According to r2SCAN+rVV10, Co8Sn (I4/mmm) has a formation energy from the elements of 0.1 eV/atom.

At the r2SCAN meta-GGA level, Ba2SrAl2AsP3 (Cm) shows a cell volume per atom of 27 Å³/atom.